Simulation summary

When the (010) surface of La2AgSi (P21/m) (8.8 Å film) is calculated with hybrid DFT (HSE06) (remark: doubtful: it includes the strain energy of another functional's geometry), the surface energy σ is 0.9 J/m².

We ran DFT-PBEsol on a neutral vacant Sn site (Vac(Sn)) in ordered Sn0.25Si0.25Ge0.5 (P-4m2) (supercell size: 32 atoms) and found that its calculated HOMO-LUMO gap is 0.000 eV.

We ran HSE06+D3(BJ) on a neutral F interstitial (F(i)) in TiMoS2Se2 (P3m1) (24-atom supercell, referenced to the pure elements) (remark: doubtful: it includes the strain energy of another functional's geometry) and found that its defect formation energy is -2.2 eV.

We ran DFT (r2SCAN) on YRhPt2 intermetallic (P4/mmm) and found that its density of states within about 0.4 eV of the Fermi energy is 0.817 states/eV per atom.

When Y incorporated on the Hf sublattice (Y(Hf)) in Hf3VC4 (hafnium vanadium carbide) (Pm-3m) (1 in every 12 substituted) is calculated with BEEF-vdW (remark: doubtful: it includes the strain energy of another functional's geometry), the substitution energy is 2.0 eV.

When a neutral La antisite on the Zn site (La(Zn)) in La3ZnO (lanthanum zinc oxide) (Imma) (supercell size: 30 atoms) is calculated with DFT-PBEsol, the density of states within about 0.4 eV of the Fermi energy is 0.823 states/eV per atom.

We ran mBEEF on SrPt2CuSi2 (P-3m1) and found that its density of states within about 0.2 eV of the Fermi energy is 0.333 states/eV per atom.

When the (10-10) surface plane of Cs2ThI6 (cesium thorium iodide) (P-3m1) (film 21.7 angstroms in thickness) is calculated with DFT (r2SCAN), the electron affinity (EA) is 2.4 eV.

We ran BEEF-vdW on a neutral vacant Nb site (Vac(Nb)) in Rb2NbSeCl5 (I4mm) (36-atom supercell, referenced to the pure elements) (remark: doubtful: it includes the strain energy of another functional's geometry) and found that its defect formation energy is 4.9 eV.

We ran r2SCAN+D3(BJ) on Sb incorporated on the Se sublattice (Sb(Se)) (site 3 of 3) in a sheet of ordered InSe0.75S0.25 (1 in every 12 substituted) and found that its total spin magnetic moment of the cell is 1 μB and its largest atomic spin magnetic moment is 0.284 μB.

When the (110) surface plane of Mg3ZnAl intermetallic (C2/m) (film 16.7 angstroms in thickness) is calculated with PET-OMat-S (machine-learned potential), the surface energy σ is 0.6 J/m².

We ran DFT-PBEsol on a neutral Sc vacancy (site 4 of 5) in MgSc14Hf (P4/mmm) (32-atom cell, from the pure elements) and found that its defect formation energy is 1.9 eV.